First-principles data

* Mg₁₂O₁₁ (space group P4/mmm): DFT (r2SCAN) bulk modulus B 145 GPa
* Ta₆TiAgS₁₄ (space group P6₃/m): DFT (r2SCAN) bulk modulus B 47 GPa